First-principles data

r²SCAN predicts that the (001) face of Nb4Pt [C2/m] (film 8.2 angstroms in thickness) has a workfunction of 3.7 eV.
r²SCAN predicts that the (10-10) surface of MgLaCu2 [P63/mmc] (11.9 Å film) has a workfunction of 3.0 eV.
vdW-DF gives the (001) face of Ca4Ir [I4_1/amd] (film 8.1 angstroms in thickness) a workfunction of 1.6 eV.
GGA-PBEsol predicts that the (10-10) face of Ti3Ni3GeSi2 [P-62m] (film 15.8 angstroms in thickness) has a workfunction of 3.7 eV.
HSE predicts that the (001) face of Sc3Zr2Co2 [C2/m] (film 7.4 angstroms in thickness) has a workfunction of 2.6 eV.
DFT-LDA gives a slab model of the (110) surface of MgScAu2 (thickness ≈ 9 Å, Cu substituted for the outermost Au) a workfunction of 3.7 eV.
GGA-PBEsol predicts that the (10-10) surface of HfTiSi [P-62m] (12.0 Å film) has a workfunction of 3.9 eV.
GGA-PBEsol gives the (100) surface of YMoO3 [Pnma] (11.8 Å film) (remark: not the ground state; doubtful) a workfunction of 3.7 eV.
GGA-PBEsol predicts that the (101) surface of Nb2Pt [I4/mcm] (6.0 Å film) has a workfunction of 4.4 eV.
HSE predicts that the (10-10) face of Ti5Ta [P-62m] (film 8.7 angstroms in thickness) (remark: doubtful: the cells may differ in a second way, such as a distortion that only some of them made, so their differences needn't come from the stated change) has a workfunction of 3.2 eV.
GGA-PBEsol gives the (100) face of RuCo2Cu [I-4m2] (film 5.3 angstroms in thickness) a workfunction of 4.9 eV.
GGA-PBEsol predicts that the (010) face of Sc3PTe [P2_1/m] (film 7.8 angstroms in thickness) has a workfunction of 3.5 eV.
PBEsol+SOC gives the (11-20) surface of Ru2CoNi3 [P3m1] (3.9 Å film) a workfunction of 4.5 eV.
r²SCAN+SOC gives the (001) face of ordered Ta0.5Nb0.5C [I4_1/amd] (film 6.7 angstroms in thickness) a workfunction of 3.5 eV.
GGA-PBEsol gives the (100) face of Pd3In2As [Cmc2_1] (film 17.4 angstroms in thickness) (remark: doubtful: the cells may differ in a second way, such as a distortion that only some of them made, so their differences needn't come from the stated change) a workfunction of 4.2 eV.
HSE gives the (100) face of Zr2PdSi2 [Immm] (film 3.8 angstroms in thickness) a workfunction of 3.6 eV.